Computed values

BSH (P2$_1$/m) (fixed BSF cell) was studied in DD-PBE0, where its calculated minimum direct band gap equals 5.868 eV.